Calculations on Ru2Si (space group P-62m) (on the lattice of Co2Si) with AM05 yield a D(E) averaged from about 0.2 eV below to about 0.2 eV above EF of 0.558 states/eV per atom. With DFT (r2SCAN), we obtain for cubic W (space group #223) (+1% uniaxial strain along [110]) a D(E) averaged from about 0.2 eV below to about 0.2 eV above EF of 0.288 states/eV per atom, a strain energy Es of 1.635 meV atom⁻¹ and an axial stress under uniaxial loading (tensile positive) of 3.210 GPa. With r²SCAN+SOC, we obtain for tetragonal LaCuIn3 (space group #107) a D(E) averaged from about 0.2 eV below to about 0.2 eV above EF of 0.314 states/eV per atom. With HSE06+D3(BJ), we obtain for GaS (space group P63/mmc) (started as NiAs type) a D(E) averaged from about 0.2 eV below to about 0.2 eV above EF of 0.250 states/eV per atom and a mean magnitude of the group velocity on the Fermi surface of 8.894 10⁵ m/s. Calculations on tetragonal PdNiGe (space group #129) (+1.5% biaxial strain in the (110) plane, other dimensions held) with hybrid DFT (HSE06) yield a D(E) averaged from about 0.2 eV below to about 0.2 eV above EF of 0.137 states/eV per atom, a strain energy Es of 7.638 meV atom⁻¹ and a mean biaxial stress (tension positive) of 5.850 GPa. Calculations on monoclinic Zr5Mo (space group #12) (+2.4% biaxial strain in the (001) plane, other dimensions held) with WC yield a D(E) averaged from about 0.2 eV below to about 0.2 eV above EF of 1.411 states/eV per atom. Calculations on LaTiAs (space group P4/nmm) with DFT (PBEsol) yield a D(E) averaged from about 0.2 eV below to about 0.2 eV above EF of 0.889 states/eV per atom, a modulus of rigidity (Hill average) of 27.63 GPa, a VRH-averaged elastic modulus E of 74.10 GPa, a C11 of 119.6 GPa, a C12 of 80.65 GPa and a C13 of 52.79 GPa. With DFT (LDA), we obtain for rhombohedral TaNbCo3Cu (space group #160) a D(E) averaged from about 0.2 eV below to about 0.2 eV above EF of 1.168 states/eV per atom. Calculations on tetragonal MgAgBi (space group #129) with rMS-RPBEl yield a D(E) averaged from about 0.2 eV below to about 0.2 eV above EF of 0.189 states/eV per atom. Calculations on cubic RuPtGa2 (space group #225) with HISS yield a D(E) averaged from about 0.2 eV below to about 0.2 eV above EF of 0.239 states/eV per atom. With LDA (VWN), we obtain for ZrPS (space group P4/nmm) a D(E) averaged from about 0.2 eV below to about 0.2 eV above EF of 0.329 states/eV per atom. Calculations on cubic YZrF6 (space group #225) (+0.5% uniaxial strain along [110]) with DFT (LDA) yield a D(E) averaged from about 0.2 eV below to about 0.2 eV above EF of 0.882 states/eV per atom.